[HSE06+D3] C7H4Cl2O (space group P21), -3% biaxial strain in the (001) plane: calculated electronic band gap = 3.8 eV
[r²SCAN+D3(BJ)] hexagonal TiClI3 (space group P63mc, no. 186): calculated electronic band gap = 2.0 eV
[DFT (r2SCAN)] orthorhombic CsRbLi2Br4 (space group Imm2, no. 44), [100], [010] shear strain component = +3.6%: calculated electronic band gap = 5.0 eV
[B1WC] tetragonal GaBN2 (space group P-4m2, no. 115), [110] axis strained by +2%, remaining dimensions unchanged: calculated electronic band gap = 4.2 eV
[rMS-RPBEl] InVO4 (space group I41/a), +1.5% shear strain between [100] and [001]: calculated electronic band gap = 2.0 eV
[GW (G0W0@r²SCAN)] SnBr2 (space group P42/mnm): calculated electronic band gap = 2.4 eV; vs lab value: SnBr2 (Pnma): band gap 3.4 eV
[hybrid DFT (HSE06)] trigonal Ba3HfMn2O9 (space group P-3m1, no. 164), [0001], [11-20] shear strain component = +4.5%: calculated electronic band gap = 2.6 eV
[PBEsol+DMFT] ScWFe (space group Imma): calculated electronic band gap = 0.0 eV
[hybrid DFT (HSE06)] rhombohedral BaGa2P2O7 (space group R32, no. 155) (remark: doubtful: the cell's symmetry or starting geometry may have kept it from a lower structure): calculated electronic band gap = 4.5 eV
[WC] hexagonal SrAl2P2 (space group P63/mmc, no. 194) (remark: doubtful: the gap is so narrow that the bands may be crossed or inverted): calculated electronic band gap = 0.1 eV
[optB88-vdW] trigonal TaMo3S7Te (space group P3m1, no. 156), [11-20], [1-100] shear strain component = +6.75%: calculated electronic band gap = 0.0 eV
[B1WC] chalcopyrite CuGaS2 (space group I-42d), -3.6% biaxial strain in the (110) plane, other dimensions held: calculated electronic band gap = 2.4 eV; vs lab value: unstrained CuGaS2 (chalcopyrite, I-42d): band gap 2.38 eV (298 K)